amorphous SiO2 with 4.1 OH per nm², band of the Si-O stretch of OH bonded to Si (the lower in wavenumber of 2 such; one mode per cell) at the reacting site before the step O-H* + O-Hf(NEtMe)3* → (O)2Hf(NEtMe)2* + HNEtMe (earlier: Hf(NEtMe)4 binds at O-H and loses NEtMe as HNEtMe), 1.5 nm² cell
functional: r2SCAN+rVV10
remark: one small patch, and a learned potential made the glass
average length of the stretching bonds: 1.630 Å
axial component of the bond's Cartesian interatomic force constant: 26.0 eV/Å²

H/Si(001)-(2×1) (fully covered apart from the reacting sites), band of the Si-Si stretch of SiH3 bonded to Si (mixed with the motion of the slab's own bonds; one mode per cell) at the reacting site after the step SiH3CH3(g) → SiH3* + CH3* (at the two atoms of one dimer (bare Si and bare Si)), 2.4 nm² cell
functional: DFT (PBEsol)
remark: the product may have lower forms
average length of the stretching bonds: 2.337 Å

β-Si3N4(0001) with 6.0 NH2 and 6.0 NH per nm², band of the C-H stretch of CH bonded to two C and Ru (5 modes per cell) at the reacting site after the step N-H* + RuCp2 → N-Ru(C5H5)* + CpH, 1.5 nm² cell
functional: HSE06-D3(BJ)
remark: the product may have lower forms
average length of the stretching bonds: 1.081 Å

non-crystalline HfO<sub>2</sub> with fluorine at an areal density of 6.7 atoms/nm², band of the Hf-F stretch of F bonded to two Hf (3 modes per cell), 1.2 nm² cell
functional: DFT (PBEsol)
remark: one small patch, and a learned potential made the glass
average length of the stretching bonds: 2.080 Å

pristine Mo(110), band of the C-H stretch of CH bonded to two C and Co (the higher in wavenumber of 2 such; 3 modes per cell) at the reacting site after the step CoCp(CO)2 → Co(C5H5)(CO)* + CO*, 1.1 nm² cell
functional: rev-vdW-DF2
remark: the product may have lower forms
average length of the stretching bonds: 1.089 Å